Computed values

Al16CaHf15Ti16 (P-3m1); r²SCAN; E_form: -0.30 eV per atom
N6Y5Zr (C2/m), phosphorus interstitial defect (P_i); r²SCAN (remark: with one N atom pushed out of its site); interstitial phosphorus binding energy: -4.06 eV; relaxation volume Ω_rel of an interstitial phosphorus atom: 24.9 Å³
NOZr3(10-14) slab (R-3); r²SCAN; WF: 2.86 eV
Bi2Cl3I6Rb3 (P-3m1); r2SCAN+rVV10; magnetic moment: 0.00 μ_B/atom
Ti9C2O4 (P-3c1), (10-10) surface; r²SCAN; E_surf: 1.95 J/m²
Ba3BiNaO6 (R-3c); r²SCAN; calculated band gap Eg: 2.52 eV
Mo2O6Ta (P42/mnm); r²SCAN; volume: 11.5 Å³ per atom
Mo5W2 (R-3m); r²SCAN; E_form: 0.00 eV per atom
rhombohedral Ir3Te8(21-31) slab; r2SCAN+rVV10; WF: 4.94 eV
CoPt2Ti (P4/mmm); r²SCAN; largest site-resolved magnetic moment: 1.75 Bohr magnetons; volume magnetization μ0M: 0.00 T; abs(P(EF)): 0.00 %; E(lowest non-FM order) − E(FM): -66 meV per magnetic atom
BaCu (P63/mmc); optB86b-vdW; ρ_calc: 4.88 g/cm3; energy relative to competing phases: -38 meV per atom; D(EF): 0.54 per eV per atom
CoNi2 (Immm), double counting: fixed, kelvin: 600; r2SCAN+DMFT at 600 K with a fixed double counting; DMFT magnetic-ion character of the band-edge states (lesser of the two edge values, 0 if there is no gap or a broad band defines it): 0.00 %